Relaxed structures from a DFT study of Ru(acac)3 adsorbed on Ru(0001) precovered with 5.7 CO per nm²

They can include metastable forms and reference structures, such as a clean host or a free molecule. Learned potentials proposed many of the starting structures, and made any amorphous part.

A slab (C24H21O15Ru101, net moment 0.8 μB), relaxed in rev-vdW-DF2 with the first 50 atoms held:
161
Lattice="13.5531 0 0 -6.7765 11.7373 0 0 0 32.5" pbc="T T F"
Ru 0 1.565 6
Ru 2.711 1.565 6
Ru 5.421 1.565 6
Ru 8.132 1.565 6
Ru 10.842 1.565 6
Ru -1.355 3.912 6
Ru 1.355 3.912 6
Ru 4.066 3.912 6
Ru 6.777 3.912 6
Ru 9.487 3.912 6
Ru -2.711 6.26 6
Ru 0 6.26 6
Ru 2.711 6.26 6
Ru 5.421 6.26 6
Ru 8.132 6.26 6
Ru -4.066 8.607 6
Ru -1.355 8.607 6
Ru 1.355 8.607 6
Ru 4.066 8.607 6
Ru 6.776 8.607 6
Ru -5.421 10.955 6
Ru -2.711 10.955 6
Ru 0 10.955 6
Ru 2.711 10.955 6
Ru 5.421 10.955 6
Ru 1.355 0.782 8.138
Ru 4.066 0.782 8.138
Ru 6.777 0.782 8.138
Ru 9.487 0.782 8.138
Ru 12.198 0.782 8.138
Ru 0 3.13 8.138
Ru 2.711 3.13 8.138
Ru 5.421 3.13 8.138
Ru 8.132 3.13 8.138
Ru 10.843 3.13 8.138
Ru -1.355 5.477 8.138
Ru 1.355 5.477 8.138
Ru 4.066 5.477 8.138
Ru 6.777 5.477 8.138
Ru 9.487 5.477 8.138
Ru -2.711 7.825 8.138
Ru 0 7.825 8.138
Ru 2.711 7.825 8.138
Ru 5.421 7.825 8.138
Ru 8.132 7.825 8.138
Ru -4.066 10.172 8.138
Ru -1.355 10.172 8.138
Ru 1.355 10.172 8.138
Ru 4.066 10.172 8.138
Ru 6.777 10.172 8.138
Ru 2.72 1.561 10.245
Ru 1.329 3.927 10.244
Ru 5.418 6.271 10.245
Ru 8.127 6.266 10.246
Ru 0 1.572 10.274
Ru 5.422 1.554 10.251
Ru 8.12 1.556 10.292
Ru 10.832 1.568 10.27
Ru -1.361 3.895 10.257
Ru 4.079 3.916 10.252
Ru 6.78 3.908 10.278
Ru 9.497 3.927 10.264
Ru 2.71 6.246 10.255
Ru -2.727 6.273 10.263
Ru 0.009 6.262 10.256
Ru -4.059 8.608 10.266
Ru -1.36 8.586 10.262
Ru 1.344 8.617 10.268
Ru 4.067 8.602 10.261
Ru 6.761 8.586 10.264
Ru -5.414 10.955 10.269
Ru -2.709 10.959 10.258
Ru 0.013 10.967 10.272
Ru 2.704 10.955 10.296
Ru 5.424 10.971 10.252
Ru 8.176 3.121 12.34
Ru 10.848 3.151 12.3
Ru 1.346 5.471 12.303
Ru 4.052 5.474 12.334
Ru 9.517 5.457 12.347
Ru -0.018 7.795 12.309
Ru 4.13 10.204 12.315
Ru 6.768 10.162 12.296
Ru 1.369 0.779 12.434
Ru 4.038 0.779 12.43
Ru 6.783 0.766 12.373
Ru 9.485 0.801 12.375
Ru 12.197 0.784 12.366
Ru 0.001 3.148 12.38
Ru 2.682 3.187 12.4
Ru 5.415 3.162 12.445
Ru 6.748 5.481 12.437
Ru -2.681 7.824 12.359
Ru 2.694 7.777 12.378
Ru 5.381 7.914 12.422
Ru -1.31 10.144 12.418
Ru 1.383 10.153 12.383
Ru -1.363 5.464 12.458
Ru 8.127 7.833 12.47
Ru -4.059 10.21 12.45
C 0.001 1.506 13.805
C 5.342 1.63 13.832
C 8.016 6.258 13.841
C 5.612 4.636 13.929
C -4.181 8.724 13.878
C -4.068 11.689 13.962
H 8.935 3.551 14.085
C 2.579 3.376 14.284
C -1.446 5.318 14.327
C -1.202 10.105 14.306
C 2.18 8.29 14.438
C 4.775 8.606 14.447
O 1.859 9.653 14.437
O 4.508 9.997 14.357
C 3.539 7.809 14.481
O 9.573 0.765 14.567
H 0.107 7.63 14.638
H 7.577 2.433 14.78
H 3.656 6.805 14.904
O 5.549 1.48 15.003
O -0.132 1.615 14.991
C 8.553 2.905 14.958
O 8.308 6.064 14.986
O -3.906 8.598 15.029
O 2.696 0.009 15.144
O 5.421 4.737 15.1
H 1.328 6.405 15.11
C 1.102 7.482 15.114
H 6.779 8.821 15.233
C 9.563 1.873 15.301
O 2.523 3.494 15.435
O -1.492 5.229 15.487
H 6.042 7.221 15.53
C 5.842 8.299 15.471
O -1.141 10.07 15.46
Ru 3.076 10.757 15.638
H 8.439 3.669 15.739
H 0.977 7.83 16.156
C 10.433 2.103 16.357
H 5.491 8.645 16.457
H 10.453 3.122 16.745
O 1.549 11.503 16.658
O 4.39 11.636 16.85
O 3.246 9.182 16.855
C 11.286 1.17 16.983
H -0.953 11.707 17.534
H -0.239 1.201 17.606
C 1.05 11.009 17.738
C 12.353 1.624 17.93
C 2.573 9.032 17.946
H -1.119 2.716 17.957
H 2.901 6.92 18.111
C 6.642 0.024 18.269
H 6.899 1.088 18.381
C 1.532 9.861 18.387
C 2.973 7.819 18.742
H 12.142 1.239 18.94
H 4.026 7.912 19.047
H -0.479 11.362 19.229
H 1.028 9.568 19.307
H 2.349 7.688 19.632
